| Crystal | Space group | Case | Functional | Work function φ [eV] |
|---|---|---|---|---|
| Zr2TiNbN4(110) | P4mm | 8.9 Å film | vdW-DF3-opt2 | 2.95 |
| K3WS4(001) | I-43m | 19.0 Å film | TASK | 2.73 |
| Ta8Co(110) | I4/mmm | 6.8 Å film | r2SCAN | 4.90 |
| TaIrZn2(110) | F-43m | 6.5 Å film | PBEsol | 4.66 |
| Fe3CoNi6(010) | P2_1/m | 6.0 Å film | HSE06 | 4.59 |
| Zr2Al3 | - | (110)-oriented slab, about 9 Å thick ({210} on the underlying cubic axes), with Ga for the outermost Al | r2SCAN | 3.66 |
| BaGdO2 | R-3m | (11-20) surface, 7.1 Å film | PBEsol | 2.60 |
| PdPS (palladium phosphide sulfide) | P2_13 | (001) surface, 8.7 Å film | rMS-RPBEl | 5.08 |